DFT results

MS-PBEl run on Cu2Ag3La2 (C2/m), In_Ag defect (11-fold site), on 1 of 12 sublattice sites (remark: doubtful: it includes the strain energy of another functional's geometry) finished: substitutional energy = -0.3 eV
DFT (PBEsol) run on Mo4VTi7Zr4 (I4mm), close dopant pair finished: DOS within ~0.4 eV of E_F = 1.431 states/eV per atom, energy of the pair relative to the two isolated defects = 0.064 eV
r2SCAN+SOC run on Mo3Nb2Hf (P4/mmm), Ti_Nb defect, on 1 of 8 sublattice sites finished: DOS within ~0.4 eV of E_F = 1.066 states/eV per atom
N12 run on RuPt4Pd (P4/mmm) finished: mean atomic volume = 15 Å^3/atom
r2SCAN-L run on NiCoZr2Ge2 (Pmc2_1) finished: DOS within ~0.4 eV of E_F = 0.674 states/eV per atom
DFT-LDA run on Ti4SiC2S (P-6m2) finished: DOS within ~0.2 eV of E_F = 0.367 states/eV per atom
DFT-LDA run on (001)-oriented Mo2V surface (I4/mmm), film thickness 4.6 Å finished: DOS within ~0.2 eV of E_F = 2.238 states/eV per atom, largest atomic spin magnetic moment = 0.000 μ_B
PET-MAD-S 1.6 (machine-learned potential) run on Cu4P4As3N5 (P1) finished: Hill-averaged shear modulus G_H = 50.13 GPa, VRH-averaged elastic modulus E = 128.8 GPa, max. Γ phonon freq. (computed cell) = 1113 cm⁻¹, Poisson's ratio (Hill) = 0.285, polycrystalline longitudinal elastic wave velocity v_l = 5.735 km/s, transverse elastic wave velocity in the polycrystal = 3.144 km/s
rVV10 run on CoTaTe5 (Cmcm), freestanding sheet, 2 ML finished: cleavage energy E_cl = 0.5 J/m2
SevenNet-0 (machine-learned potential) run on vacancy-ordered double perovskite Cs2TeBr6, V_Cs[0] defect, 36-atom simulation cell, with respect to the elemental phases (remark: doubtful: the cell's symmetry or starting geometry may have kept it from a lower structure) finished: E_form = 3.7 eV
DFT (PBEsol) run on (110)-oriented Au2CuTe4 surface (C2/m), film thickness 7.9 Å finished: mean NN distance = 2.575 Å, slab thickness between the outermost nuclei = 7.324 Å, closest atom–atom distance = 2.454 Å
DFT (r2SCAN) run on (100)-oriented Ni3IrB2 surface (C2/m), film thickness 11.3 Å finished: mean NN distance = 2.083 Å, slab thickness between the outermost nuclei = 9.881 Å, closest atom–atom distance = 2.044 Å